Simulation summary

According to optB88-vdW, CaGeN (space group No. 129) has a density of states within about 0.4 eV of the Fermi energy of 0.174 states/eV per atom.

According to WC, AgHf2N (space group No. 194) has a density of states within about 0.4 eV of the Fermi energy of 0.528 states/eV per atom.